First-principles data

- intra-sublayer Se divacancy in free-standing 1T-phase monolayer PtSe2: HSE06 stable charge state at midgap Fermi level 0.00 e, upper end of the range of stable charges 1 e, stable charge state, min. -1 e
- bond cleavage in CH3NH2* to yield CH3* and NH2* on the Si-terminated HfSi(210) slab (bulk cell with b < c < a): rev-vdW-DF2 (remark: not checked against measurements) reaction energy at infinite separation of the adsorbed species 0.10 eV
- aqueous species MoO2(C2O4)2²⁻, distorted octahedral, singlet, ligand bound by 4 carboxyl O; ligand, in any protonation state: oxalate: B3LYP-D4/C-PCM with no outer waters ZPE 155.2 kJ mol⁻¹, number of atoms directly bonded to the molybdenum atom 6
- wurtzite Al0.67Sc0.33N alloyed with Ga at 8.33% of the cation sites, (0001) film, -1% biaxial strain, Al28Sc16Ga4N48 SQS cell, homogeneous polarization switching via the h-BN-like structure: PBEsol P_s along c (ΔP/2) 116.9 μC cm⁻²
- 180° polarization domain wall on (11-20) in wurtzite-structure ZnO, armchair inversion domain wall, biaxial strain of -2% normal to the polar axis: HSE06 on r2SCAN+rVV10 geometries (remark: not checked against measurements; small changes of the gap are unreliable) calculated energy band gap (of a single domain, on the supercell's k-mesh) 2.51 eV, calculated energy band gap (with the walls, on the supercell's k-mesh) 2.53 eV, valence band maximum relative to that of a single domain 0.03 eV, conduction band offset relative to a single domain 0.05 eV
- diamond cubic Si, substitutional Ge dopant next to Cl in an interstitial position, charge +1, C1 symmetry, atom: the defect's Cl, with 2 Si as neighbours: r²SCAN (remark: may depend on the cell's size and k-points) Einstein frequency along the stiffest axis (all other atoms fixed) 408 cm-1, Einstein-oscillator wavenumber ν̃_E for one atom vibrating along its second-stiffest axis in an otherwise rigid lattice 230 cm-1, Einstein wavenumber along the softest principal axis (all other atoms fixed) 85 cm-1
- Ru(0001) with 1 ML of H in fcc sites, C atom (in CH3O; bonded to 3 H and O) of reacted HCHO (turned into CH3O (with H from the slab, on Ru)), adsorbate coverage of 0.99 per nm²: RPBE ΔSCF on r2SCAN+rVV10 geometries (remark: other products may be lower) binding energy of the C 1s photoemission line (zero at the Fermi level, calibrated using one measured line) 285.99 eV
- ZnGaInO4 (space group P2/m, #10), Al substitutional on Ga next to an O self-interstitial, Ga and Zn ordered in rows, charge +2, C1 symmetry, local vibrational mode: the highest of 5: PBEsol at r2SCAN's lattice (remark: its lab check passed, but had no case like this) harmonic vibrational frequency 869 cm-1